{"formula": "Ag2GeSeTe", "sg": "P21/m", "xc": "DFT-r2SCAN", "mean radius of the first coordination shell around the silver site [angstrom]": 2.866}
{"formula": "SrZn2PbTeSe3", "sg": "Pm", "xc": "PET-OMAD-S (machine-learned potential)", "ΔHf [eV atom⁻¹]": -0.8}
{"formula": "ThSe2Cl2", "sg": "C2/m", "xc": "r2SCAN+rVV10", "remark": "doubtful: it includes the strain energy of another functional's geometry", "ΔHf [eV atom⁻¹]": -1.9}
{"formula": "SnSi3C2Ge2", "sg": "Pmm2", "xc": "SevenNet-0 (machine-learned potential)", "remark": "doubtful: it relaxed to a cell whose proportions differ from the given one's by over 8%", "incompressibility [GPa]": 92}